Calculated properties

When a gain peak (mostly the bend of OH bonded to Si) in the infrared difference spectrum (after less before, reacting groups only, field normal to the surface, 20 cm-1 line width) of the step O-H* + Hf(NEtMe)4 → O-Hf(NEtMe)3* + HNEtMe on α-cristobalite SiO2(101) slab bearing 4.9 single silanols (≡Si-OH) per square nanometer of surface (slab model with a cell area of 1.6 nm²) is calculated with r2SCAN+rVV10 (remark: such values missed their lab check in r2SCAN+rVV10; the product may have lower forms), the harmonic wavenumber is 1209 cm-1.

We ran rev-vdW-DF2 on the band of the bend of SiH bonded to three Si (6 modes per cell) at the reacting site before the step Si-H* + Si(nPr)Cl3 → Si-Si(nPr)Cl2* + HCl on hydrogen-terminated silicon (100)-(2×1) with one hydrogen atom at each end of every dimer (slab model with a cell area of 1.2 nm²) and found that its harmonic wavenumber (intensity-weighted mean) is 590 cm-1.